Calculated properties

[DFT (r2SCAN)] 4H-silicon carbide (P63mc), point defect Pd_Si, 2b site, CN = 4 (C), d_avg = 1.89 Å: nearest-neighbour Pd–C distance, charge state -1 = 2.09 angstrom, Pd off-site displacement, q = -1 = 0.01 angstrom, nearest-neighbour Pd–C distance, charge state -2 = 2.10 angstrom, Pd off-site displacement, q = -2 = 0.03 angstrom